Eu1 K2 Se5 Si1 in P2_1/c, No. 14 by RPBE → ΔE_f -1.04 eV/atom
L12 LaPd3 in Pm-3m by r2SCAN+rVV10 → ΔE_f -0.82 eV/atom